First-principles data

* Mg₂ZrTiO₆ (R3): GGA-PBEsol (remark: doubtful) hole conductivity effective mass (directional harmonic mean) 2.062 m0